Computed values

compound  space group  functional  result
Ta₅Mo₂  R-3m  PET-OMAD-S (machine-learned potential)  elastic constant C44 56.42 GPa; Poisson's ratio (Hill average) 0.383
Hf2ZrIn4  P4/mbm  PET-MAD-S 1.6 (machine-learned potential)  elastic constant C44 37.82 GPa; highest zone-centre vibration of the computed cell 183.2 cm⁻¹; energy of mixing from Hf3In4 and Zr3In4 in the P4/mbm structure 6.296 meV/atom; Poisson's ratio (Hill average) 0.269; longitudinal speed of sound in a polycrystal 3.919 km/s; transverse speed of sound in a polycrystal 2.204 km/s
BaMgAsH  P4/nmm  PET-OMat-S (machine-learned potential)  elastic constant C44 26.16 GPa; Poisson's ratio (Hill average) 0.228; longitudinal speed of sound in a polycrystal 4.061 km/s; transverse speed of sound in a polycrystal 2.410 km/s; elastic Debye temperature 277.1 K
Ta2W2Mo  R-3m  EAM (force field)  elastic constant C44 104.3 GPa; Poisson's ratio (Hill average) 0.308; longitudinal speed of sound in a polycrystal 4.889 km/s; transverse speed of sound in a polycrystal 2.574 km/s; elastic Debye temperature 336.2 K